crystal, case, theory, remark, calculated mean energy of the second-lowest impurity band in the gap above the valence band edge [eV], "calculated lowest energy of the second-lowest impurity band in the forbidden gap, measured from the valence-band maximum [eV]", calculated upper edge of the second-lowest dopant-induced band in the band gap above the valence-band maximum [eV], filling fraction of the second-lowest in-gap impurity band [%], localisation on Se of the next-to-lowest impurity band in the gap [%], Se-neighbor fraction of the second-lowest IB in the gap [%]
"In₂O₃:Se (Ia-3, [Se] = 9.5×10²⁰ cm⁻³, 3.12% of In sites)", "periodic supercell, dopant charge state q = 0, site next to 6 O, undoped r2SCAN cell parameters, site point group 1, SOC not included", DFT (r2SCAN), "not checked against measurements; another form is close in energy, and other methods may prefer it", 0.47, 0.31, 0.50, 100, 15, 63